First-principles data

melt-quenched amorphous SiAlOxNy (Si:Al = 80:20, O:N = 29:71) | r²SCAN+rVV10 (remark: a learned potential made the glass) | high-frequency relative permittivity (ε∞): 3.69 | static relative permittivity: 8.06
melt-quenched amorphous Hf0.44Zr0.4Y0.16O1.92 | r²SCAN+rVV10 (remark: a learned potential made the glass) | high-frequency relative permittivity (ε∞): 4.48 | static relative permittivity: 22.1
amorphous Hf76Zr17Y7 oxynitride with 47% N | r²SCAN+rVV10 (remark: a learned potential made the glass) | high-frequency relative permittivity (ε∞): 5.95 | static relative permittivity: 26.7
melt-quenched amorphous Ta0.95Hf0.05O2.475 | r²SCAN+rVV10 (remark: a learned potential made the glass) | high-frequency relative permittivity (ε∞): 4.31 | static relative permittivity: 19.9
melt-quenched amorphous B0.58Na0.18Si0.18Zn0.06O1.38 | r²SCAN+rVV10 (remark: a learned potential made the glass) | high-frequency relative permittivity (ε∞): 2.29 | static relative permittivity: 5.31
melt-quenched amorphous Sn0.55Zn0.45O1.55 | r²SCAN+rVV10 (remark: a learned potential made the glass) | high-frequency relative permittivity (ε∞): 4.33 | static relative permittivity: 15.1
melt-quenched amorphous HfSiAlOxNy (Hf:Si:Al = 54:39:7, O:N = 50:50) | r²SCAN+rVV10 (remark: a learned potential made the glass) | high-frequency relative permittivity (ε∞): 4.76 | static relative permittivity: 16.6
melt-quenched amorphous Zn0.63In0.24Ga0.13O1.19 | r²SCAN+rVV10 (remark: a learned potential made the glass) | high-frequency relative permittivity (ε∞): 4.26 | static relative permittivity: 13.2
melt-quenched amorphous B0.63Si0.2Ba0.17O1.515 | r²SCAN+rVV10 (remark: a learned potential made the glass) | high-frequency relative permittivity (ε∞): 2.47 | static relative permittivity: 6.38
melt-quenched amorphous Si0.54Ge0.22Ti0.16B0.08O1.96 | r²SCAN+rVV10 (remark: a learned potential made the glass; the cells have voids) | high-frequency relative permittivity (ε∞): 2.46 | static relative permittivity: 5.05
amorphous Zr50Te50 oxide | r²SCAN+rVV10 (remark: a learned potential made the glass) | high-frequency relative permittivity (ε∞): 4.40 | static relative permittivity: 20.2
melt-quenched amorphous Zn0.7Zr0.3O1.3 | r²SCAN+rVV10 (remark: a learned potential made the glass) | high-frequency relative permittivity (ε∞): 4.27 | static relative permittivity: 19.4
melt-quenched amorphous Hf0.56Al0.2Zr0.17Nb0.07O1.935 | r²SCAN+rVV10 (remark: a learned potential made the glass) | high-frequency relative permittivity (ε∞): 4.20 | static relative permittivity: 18.1
melt-quenched amorphous Ta0.76Ti0.14Si0.1O2.38 | r²SCAN+rVV10 (remark: a learned potential made the glass) | high-frequency relative permittivity (ε∞): 4.21 | static relative permittivity: 18.1
amorphous Sb32Ge7Se61 | r²SCAN+rVV10 (remark: a learned potential made the glass) | high-frequency relative permittivity (ε∞): 9.62 | static relative permittivity: 24.2
melt-quenched amorphous Si0.29Te0.31Se0.4 | r²SCAN+rVV10 (remark: a learned potential made the glass) | high-frequency relative permittivity (ε∞): 5.88 | static relative permittivity: 7.72
melt-quenched amorphous Zr0.6Ta0.4O2.2 | r²SCAN+rVV10 (remark: a learned potential made the glass) | high-frequency relative permittivity (ε∞): 4.66 | static relative permittivity: 22.8
melt-quenched amorphous Si0.77Al0.13La0.1O1.885 | r²SCAN+rVV10 (remark: a learned potential made the glass; the cells have voids) | high-frequency relative permittivity (ε∞): 2.44 | static relative permittivity: 5.69
melt-quenched amorphous SiMgOxNy (Si:Mg = 86:14, O:N = 80:20) | r²SCAN+rVV10 (remark: a learned potential made the glass) | high-frequency relative permittivity (ε∞): 2.59 | static relative permittivity: 5.41
melt-quenched amorphous SiBOxNy (Si:B = 75:25, O:N = 49:51) | r²SCAN+rVV10 (remark: a learned potential made the glass) | high-frequency relative permittivity (ε∞): 3.04 | static relative permittivity: 5.82
melt-quenched amorphous La0.61Al0.29Ba0.1O1.45 | r²SCAN+rVV10 (remark: a learned potential made the glass) | high-frequency relative permittivity (ε∞): 3.75 | static relative permittivity: 21.1
melt-quenched amorphous Ge0.3Te0.34Se0.36 | r²SCAN+rVV10 (remark: a learned potential made the glass) | high-frequency relative permittivity (ε∞): 10.4 | static relative permittivity: 16.9
melt-quenched amorphous Zr0.54Ta0.27Ti0.19O2.135 | r²SCAN+rVV10 (remark: a learned potential made the glass) | high-frequency relative permittivity (ε∞): 4.72 | static relative permittivity: 22.1
melt-quenched amorphous Ta0.87Ti0.13O2.435 | r²SCAN+rVV10 (remark: a learned potential made the glass) | high-frequency relative permittivity (ε∞): 4.44 | static relative permittivity: 23.5
melt-quenched amorphous Ge0.18Sb0.19Te0.18Se0.45 | r²SCAN+rVV10 (remark: a learned potential made the glass) | high-frequency relative permittivity (ε∞): 10.2 | static relative permittivity: 21.5
amorphous Hf60Al16Zr16Ta8 oxide | r²SCAN+rVV10 (remark: a learned potential made the glass) | high-frequency relative permittivity (ε∞): 4.23 | static relative permittivity: 20.2
melt-quenched amorphous Hf0.59Ti0.41O2 | r²SCAN+rVV10 (remark: a learned potential made the glass) | high-frequency relative permittivity (ε∞): 4.86 | static relative permittivity: 23.5
melt-quenched amorphous Al0.79Ti0.21O1.605 | r²SCAN+rVV10 (remark: a learned potential made the glass) | high-frequency relative permittivity (ε∞): 3.36 | static relative permittivity: 11.8
melt-quenched amorphous Al0.32Hf0.31Si0.26Sc0.11O1.785 | r²SCAN+rVV10 (remark: a learned potential made the glass) | high-frequency relative permittivity (ε∞): 3.24 | static relative permittivity: 10.2
melt-quenched amorphous HfLuOxNy (Hf:Lu = 70:30, O:N = 50:50) | r²SCAN+rVV10 (remark: a learned potential made the glass) | high-frequency relative permittivity (ε∞): 5.84 | static relative permittivity: 24.1
melt-quenched amorphous Zr0.72Zn0.28O1.72 | r²SCAN+rVV10 (remark: a learned potential made the glass) | high-frequency relative permittivity (ε∞): 4.54 | static relative permittivity: 21.3
amorphous Sn44In29Zn17W10 oxide | r²SCAN+rVV10 (remark: a learned potential made the glass) | high-frequency relative permittivity (ε∞): 4.29 | static relative permittivity: 16.5